crystal, system, method, triplet energy relative to the quintet [kJ mol⁻¹]
gaseous Fe(tfac)2, tfac: trifluoroacetylacetonato, PBE0-D3(BJ), 73.3
gaseous Fe(acnac)2, acnac: 4-methylamino-3-penten-2-onato, ωB97M-V//PBE0-D3(BJ), 32.6